Computed values

When a Hf dopant on a Ge site paired with a Ge vacancy (Hf_Ge–V_Ge) in α-quartz GeO2 (defect charge of 0) is calculated with r2SCAN, the net atomic charge from Bader analysis for one O atom 0.9 Å from the center of the defect is -1.27 e, the average Bader charge of 2 O atoms 2.5 Å from the defect center (lower-valued of 2 types at that distance) is -1.24 e, the net Bader charge of one oxygen atom located 2.5 Å from the center of the defect, for the higher-valued of 2 kinds of site there is -0.10 e, the net atomic charge from Bader analysis for one Ge atom 2.6 Å from the center of the defect is 2.54 e, the net atomic charge from Bader analysis for one O atom 2.9 Å from the center of the defect is -1.27 e and the O Bader charge Q_B (single atom, 3.4 Å from defect centre, 3rd highest value among 3 types there) is -1.26 e.
We ran r2SCAN on r2SCAN+rVV10 geometries on a surface O atom (bonded to H and 2 Hf; accepting an H bond from O; 0.3 Å below the adsorbate-free surface's top heavy atom) beside reacted Cl2 (split into Cl (on Hf) and Cl (on N)) on aminated m-HfO2(001) surface with bridging NH2 and bridging OH coverages of 3.8 and 3.8 nm⁻², respectively (surface coverage 0.95 nm⁻²) (remark: the surface is metastable, as it has a lower form; other products may be lower) and found that its ground-state Bader charge of O is -1.35 e and its final-state Bader charge of O, including the core-hole charge is -0.87 e.
We ran r2SCAN on r2SCAN+rVV10 geometries on an O atom (bonded to H and C; donating an H bond to O) of intact adsorbed acetic acid on hexagonal La2O3(0001) hydroxylated to 10.0 OH groups/nm² (surface coverage 0.83 nm⁻²) (remark: one of several forms of this termination; the surface is metastable, as it has a lower form; at best metastable, as a reacted form is lower; a bond of the surface opens; a little less sure, as it converged slowly) and found that its final-state Bader charge of O, including the core-hole charge is -0.75 e and its ΔN_Bader of the adsorbate (core-hole state minus ground state, overestimates charge transfer) is 0.26.
We ran r2SCAN on N on O's site next to interstitial H in cubic Sc2O3 (Ia-3) (charge 0) and found that its net atomic charge from Bader analysis for one O atom 3.1 Å from the center of the defect is -1.38 e, its average Bader charge of 2 O atoms 3.2 Å from the defect center is -1.38 e, its average Bader charge of 2 Sc atoms 3.3 Å from the defect center is 2.08 e, its net atomic charge from Bader analysis for one Sc atom 3.4 Å from the center of the defect is 2.07 e, its net atomic charge from Bader analysis for one Sc atom 4.5 Å from the center of the defect is 2.07 e and its net atomic charge from Bader analysis for one Sc atom 5.0 Å from the center of the defect is 2.08 e.
When an O atom (bonded to C; O-C 1.15 Å; one of 2 alike) of intact adsorbed dicobalt hexacarbonyl tert-butylacetylene on bare RuAl (110) substrate (surface coverage 1.00 nm⁻²) is calculated with r2SCAN on r2SCAN+rVV10 geometries (remark: partly dissociated, with a bond stretched by over 18%; at best metastable, as a reacted form is lower), the ground-state Bader charge of O is -1.15 e and the peak-to-peak variation of the initial-state oxygen 1s shift among like atoms is 0.42 eV.
When a La dopant on a Hf site paired with a Ta dopant on a Hf site (La_Hf–Ta_Hf) in ZrHfO4 (Pc, monoclinic) (polar orthorhombic phase, alternating Hf/Zr (001) layers, charge state -2) is calculated with r2SCAN (remark: the ground state's spin is unsure), the average Bader charge of 2 O atoms 3.0 Å from the defect center is -1.33 e, the net atomic charge from Bader analysis for one O atom 3.1 Å from the center of the defect is -1.35 e, the net atomic charge from Bader analysis for one Zr atom 3.2 Å from the center of the defect is 2.66 e, the net atomic charge from Bader analysis for one O atom 3.3 Å from the center of the defect is -1.32 e, the average Bader charge of 2 O atoms 3.7 Å from the defect center is -1.31 e and the average Bader charge of 2 O atoms 4.0 Å from the defect center is -1.34 e.
We ran r2SCAN on r2SCAN+rVV10 geometries on an O atom (in C9H17N2O3Ti; bonded to O and C; accepting an H bond from O) of the adsorbed product of the step O-Ti(C5H5)(NMe2)2* + O3 → O-Ti(NMe2)2(C5H5O3)* (earlier: TiCp(NMe2)3 binds at O-H and loses NMe2 as HNMe2) on α-cristobalite SiO2(101) with 4.9 single silanols per nm² (coverage 0.61 per nm²) (remark: the product may have lower forms; less sure, as electrons probably drifted into a level that the hole pulls down) and found that its final-state Bader charge of O, including the core-hole charge is -0.32 e and its ΔN_Bader of the adsorbate (core-hole state minus ground state, overestimates charge transfer) is 0.09.
We ran r2SCAN on a F dopant on an O site paired with a Si vacancy (F_O–V_Si) in zircon-type HfSiO4 (defect charge of -3) and found that its net atomic charge from Bader analysis for one O atom 4.6 Å from the center of the defect is -1.51 e.
We ran r2SCAN on r2SCAN+rVV10 geometries on an O atom (in C9H21O3Ti; bonded to C and Ti, and to Zr of the surface) of the adsorbed product of the step O-H* + Ti(OiPr)4 → O-Ti(OiPr)3* + iPrOH on hydroxylated monoclinic ZrO2(001) surface (7.5 bridging OH/nm²) (surface coverage 0.93 nm⁻²) (remark: the product may have lower forms) and found that its ground-state Bader charge of O is -1.21 e, its final-state Bader charge of O, including the core-hole charge is -0.74 e and its ΔN_Bader of the adsorbate (core-hole state minus ground state, overestimates charge transfer) is 0.21.
We ran r2SCAN on r2SCAN+rVV10 geometries on an O atom (bonded to S) of intact adsorbed SOCl2 on Ir(111), with a quarter layer of O in fcc hollows (2×2) (coverage 0.98 per nm²) (remark: at best metastable, as a reacted form is lower) and found that its ground-state Bader charge of O is -1.18 e, its final-state Bader charge of O, including the core-hole charge is -0.75 e and its ΔN_Bader of the adsorbate (core-hole state minus ground state, overestimates charge transfer) is 0.74.
When an O atom (bonded to C) of intact adsorbed CO on bare GaAs (110) substrate (surface coverage 0.74 nm⁻²) is calculated with r2SCAN on r2SCAN+rVV10 geometries, the ground-state Bader charge of O is -1.10 e.
When an O atom (in C4H13N2OTi; bonded to H and Ti; donating an H bond to O) of the adsorbed product of the step O-Ti(NMe2)3* + OH → O-Ti(NMe2)2(OH)* + NMe2 (earlier: Ti(NMe2)4 binds at O-H and loses NMe2 as HNMe2) on hydroxylated anatase TiO2(001) at a terminal OH coverage of 4.7 nm⁻² (surface coverage 0.78 nm⁻²) is calculated with r2SCAN on r2SCAN+rVV10 geometries (remark: the real surface's full reconstruction is left out; the product may have lower forms), the ground-state Bader charge of O is -1.25 e, the final-state Bader charge of O, including the core-hole charge is -0.76 e and the ΔN_Bader of the adsorbate (core-hole state minus ground state, overestimates charge transfer) is 0.14.
We ran r2SCAN on an added O atom (bonded to 1 Ta at 2.02 Å and 2 Hf at 2.12 Å; 1.9 Å into the amorphous HfO2 from the electrode's outer plane) at interstitial O (1.9 Å into the amorphous HfO2 from the electrode's outer plane) in a stack of amorphous HfO2 between TaN(001) electrodes with 4.8 more O per nm² (remark: one small model of the interface; the stack has a lower, rebuilt form; includes a wider rearrangement of the stack) and found that its ground-state Bader charge of O is -1.27 e and its screening charge (electrons gained) on the core-hole atom in bands within roughly 1 eV of E_F is -0.01.
When a Zr dopant on an In site paired with an O self-interstitial (Zr_In–O_i) in bixbyite In2O3 (charge -1, on the In site with 6 O at 2.13 to 2.23 Å, atom: O with 1 Zr at 2.02 Å, 3 In at 2.14 to 2.40 Å and 4 O at 2.47 to 2.59 Å, part of the defect) is calculated with r2SCAN, the ground-state Bader charge of O is -1.27 e and the shift in the QTAIM atomic charge of O from its value in the defect-free crystal is 0.02 e.
When a Cl dopant on a C site paired with the O interstitial (Cl_C–O_i) in 4H-SiC (4H polytype, charge -1, on the C site with 4 Si at 1.89 Å, atom: O with 3 Si at 1.69 to 1.95 Å, part of the defect) is calculated with r2SCAN, the ground-state Bader charge of O is -1.68 e.
When an extra O atom in amorphous Ni50Zr50 (in one cell, at the most stable site, with nearby atoms Zr 2.25, Zr 2.26, Zr 2.27, Zr 2.34, Zr 2.34, Zr 2.39 Å away) is calculated with r2SCAN (remark: a most stable site has a host atom moved to another place, and a lower one may have been missed; a learned potential made the glass), the q_Bader(O) is -1.50 e, the rough estimate of the partial volume of oxygen is 5.5 Å³ and the maximum host-atom displacement (Ni atom) is 4.19 Å.
When a surface O atom (bonded to H and 2 Al, and to W of the adsorbate; donating 2 H bonds to O; level with the adsorbate-free surface's top heavy atom) beside the adsorbed product of the step O-H* + O-WF5* → (O)2WF4* + HF (earlier: WF6 binds at O-H and loses F as HF) on hydroxylated α-Al2O3(0001), with 15.3 bridging OH per nm² (coverage 0.73 per nm²) is calculated with r2SCAN on r2SCAN+rVV10 geometries (remark: the product may have lower forms), the ground-state Bader charge of O is -1.45 e and the final-state Bader charge of O, including the core-hole charge is -0.92 e.
When a B dopant on a Mg site paired with a Ga dopant on a Mg site (B_Mg–Ga_Mg) in MgO (charge +2, atom: O with 1 B at 1.41 Å and 4 Mg at 2.18 to 2.24 Å, 1.4 Å from the defect) is calculated with r2SCAN, the ground-state Bader charge of O is -1.67 e and the shift in the QTAIM atomic charge of O from its value in the defect-free crystal is 0.00 e.
We ran r2SCAN on r2SCAN+rVV10 geometries on an O atom (bonded to 3 Al of the surface) of reacted RuO4 (split into O3Ru (on Al) and O (on Al)) on uncovered (111) face of aluminum (surface coverage 0.91 nm⁻²) (remark: other products may be lower) and found that its ground-state Bader charge of O is -1.75 e, its final-state Bader charge of O, including the core-hole charge is -1.07 e and its ΔN_Bader of the adsorbate (core-hole state minus ground state, overestimates charge transfer) is 0.43.
We ran r2SCAN on an O dopant on a S site paired with a Ti dopant on a Mo site (O_S–Ti_Mo) in 2H-MoS2 (2H polytype, at the measured lattice, charge 0, atom: O with 1 Ti at 2.00 Å and 2 Mo at 2.05 Å, part of the defect) and found that its ground-state Bader charge of O is -1.07 e.
We ran r2SCAN on an Al dopant on an Y site paired with a Zr dopant on an Y site (Al_Y–Zr_Y) in cubic Y2O3 (Ia-3, cubic) (q = -1, 6-fold coordinated Y site, host Y–O bond lengths 2.25–2.33 Å) and found that its net atomic charge from Bader analysis for one O atom 1.1 Å from the center of the defect is -1.55 e, its net atomic charge from Bader analysis for one O atom 2.0 Å from the center of the defect is -1.38 e, its net atomic charge from Bader analysis for one O atom 2.4 Å from the center of the defect is -1.59 e, its net atomic charge from Bader analysis for one O atom 2.8 Å from the center of the defect is -1.58 e, its net atomic charge from Bader analysis for one Y atom 3.1 Å from the center of the defect is 2.11 e and its net atomic charge from Bader analysis for one O atom 3.1 Å from the center of the defect is -1.42 e.
We ran r2SCAN on r2SCAN+rVV10 geometries on an O atom (bonded to 2 H, and to In of the surface) of intact adsorbed H2O on bare InP (110) substrate (surface coverage 0.68 nm⁻²) and found that its ground-state Bader charge of O is -1.31 e, its final-state Bader charge of O, including the core-hole charge is -0.87 e and its ΔN_Bader of the adsorbate (core-hole state minus ground state, overestimates charge transfer) is 0.34.
We ran r2SCAN on r2SCAN+rVV10 geometries on a surface O atom (bonded to Mo of the adsorbate; 1.0 Å above the adsorbate-free surface's top heavy atom) beside reacted MoF6 (split into F5MoO (with O from the slab, on Zn) and F (on Zn)) on fluorinated wurtzite ZnO(10-10) (F coverage 11.9 nm⁻²) (surface coverage 0.75 nm⁻²) (remark: the surface is metastable, as it has a lower form; other products may be lower; less sure, as electrons probably drifted into a level that the hole pulls down) and found that its final-state Bader charge of O, including the core-hole charge is -0.46 e.
We ran r2SCAN on O trapped at a vacancy of B in ZrB2 (P6/mmm) (O next to 1 B) and found that its O Bader charge is -1.56 e and its Bader atomic volume of oxygen is 9.6 Å³.